Computed values

HSE run on ferroelectric orthorhombic HfO2, La_Hf–La_Hf complex (remark: the host may rearrange around La_Hf–La_Hf(+2)) finished: net spin moment (charge +2) = 2 μB